DFT results

When a Cl atom (bonded to Mo, and to Pd of the surface; one of 2 alike) of intact adsorbed MoO2Cl2 on bare (111)-oriented palladium surface (coverage 0.95 per nm²) is calculated with r²SCAN+rVV10 (remark: at best metastable, as a reacted form is lower), the bond length Cl-Mo is 2.46 Å, the bond length Cl-Pd (to the surface) is 2.38 Å and the height above the adsorbate-free surface's top heavy atom is 2.3 Å.